Simulation summary

compound & space group & system & functional & remark & isotropic ²⁵Mg hyperfine coupling a [MHz] & axial ²⁵Mg hyperfine coupling b (A∥ = a + 2b) [MHz] \\
\hline
MgO & #225 & Li dopant on a Mg site neighboring H in an interstitial position, charge -1, spin 1/2, about C3v symmetry, nucleus: Mg with 1 H at 1.97 Å and 6 O at 2.10 to 2.14 Å, 1.97 Å from the atom with the most spin, mean of 3 alike & DD-PBE0 on HSE06 geometries & this charge is never the stable one; the isotropic part lacks core polarization & 3.11 & -0.59 \\